Calculated properties

According to r2SCAN, nitrogen substituting for carbon (N<sub>C</sub>) in rock-salt CGe (1/16 substitution) has a substitution energy E<sub>sub</sub> of -2.0 eV.

According to LDA, a neutral tin monovacancy (V<sub>Sn</sub>) (site 2 of 2) in Au<sub>3</sub>Cu<sub>3</sub>Sn<sub>2</sub> in Amm2 (calculated in a cell of 32 atoms) has an average nearest-neighbor outward relaxation at the defect site of -0.214 Å and a maximum atomic displacement in the host lattice of 1.116 Å.